DFT results

[HSE06] ZrZn2Ge (P4/mmm): lowest optical-branch frequency at the BZ center (negative for an imaginary mode) = 120.6 1/cm
[r2SCAN+SOC] TiPtHg (P4/nmm): mean atomic volume = 18 Å3/atom
[TM] K3P (P63/mmc): calculated minimum direct band gap = 0.327 eV
[PBEsol] D022 VNi3 (I4/mmm), +0.75% biaxial strain in the (001) plane: DOS within ~0.2 eV of E_F = 0.658 states/eV per atom, ⟨v_F⟩ = 2.719 10⁵ m/s, E_strained − E_unstrained = 1.259 meV atom⁻¹, mean in-plane normal stress in the tension-positive convention = 2.509 GPa
[r2SCAN+D3(BJ)] γ-InSe (R3m): calculated minimum direct band gap = 0.832 eV; vs experiment: smallest direct gap = 1.35 eV (rhombohedral)
[r2SCAN] Sc2O2S (Immm): ΔH_f = -3.4 eV per atom; vs experiment: Sc2O2S (hexagonal, P63/mmc): formation enthalpy = -1828 kJ/mol (298 K)
[rVV10] TaW2MoCo2 (Fmm2): ΔH_f = -0.1 eV per atom
[rev-vdW-DF2] ordered ZrS0.5Se0.5Te (P3m1), [11-20] axis strained uniaxially by +0.5%: DOS within ~0.2 eV of E_F = 0.241 states/eV per atom, E_strained − E_unstrained = 0.132 meV atom⁻¹, longitudinal stress in uniaxial tension (+) or compression (−) = 0.403 GPa